First-principles data

Pd₇Ca (space group #225), Au at the Pd position (next to 12 Pd), 1/28 substitution by r2SCAN+rVV10 => density of states within about 0.4 eV of the Fermi level 1.068 states/eV per atom
Zr4CN3 (space group P4/mmm) by HISS => density of states within about 0.4 eV of the Fermi level 0.234 states/eV per atom
Zr₃YN₄ (space group #221), Ta at the Zr position, 1/12 substitution by hybrid DFT (HSE06) => density of states within about 0.4 eV of the Fermi level 0.255 states/eV per atom
dihafnium sulfide (space group #164), W at the Hf position, 1/18 substitution by hybrid DFT (HSE06) => density of states within about 0.4 eV of the Fermi level 0.341 states/eV per atom